{"formula": "model native oxide of Cu: Cu2O(100), bridging OH coverage 5.6 per nm²", "case": "inhibitor layer of 3-hexyne (bound by hexyne + H* → C6H11*), cell footprint 1.43 nm²", "xc": "optB88-vdW//r²SCAN+rVV10", "remark": "r2SCAN+rVV10 missed its lab check on layers' densities and losses; this layer may not form", "θ_sat, until sites run out or further molecules gain over 0.5 eV less than the first [molecules per nm²]": 2.8}
{"formula": "gaseous Ir(NH3)", "case": "name: ammineiridium", "xc": "ωB97M-V//ωB97X-D3(BJ)", "positive-ion energy change on relaxing from the neutral's geometry [eV]": -0.02}
{"formula": "initially bare amorphous InGaZnO4 surface at an adsorbed HF coverage of 1.7 nm⁻²", "case": "reaction HF(g) → HF(surface, split or whole), simulation cell with a 1.16 nm² cross-section parallel to the surface", "xc": "HSE06//r²SCAN+rVV10", "remark": "not checked against measurements; a rebuilt layer, which a real surface needn't reach; one patch of a glass that a learned potential made", "average ΔE of reaction over the coverage range from zero to the present coverage [eV]": -1.64, "average ΔE of reaction over the coverage range from 0.9 per nm² to the present coverage [eV]": -1.77}
{"formula": "NH3 on a Si(100)-(2×1) slab whose dimers each hold one OH and one H, with all OH on the same side of the row", "case": "coverage 0.85 × 10¹⁴ cm⁻², molecular state", "xc": "RPBE-D3//r²SCAN+rVV10", "remark": "not checked against measurements", "binding energy to the surface (negative if bound) [eV]": -0.66}